theta-Al2O3 (C2/m), Nb_Al (6-fold site), substituted fraction x = 1/12 by r2SCAN+rVV10 (remark: doubtful: it includes the strain energy of another functional's geometry) → substitution energy E_sub 3.89 eV